DFT results

1. rhombohedral Li4AuBr5 (R3m): DFT-PBEsol volume 25 Å³ per atom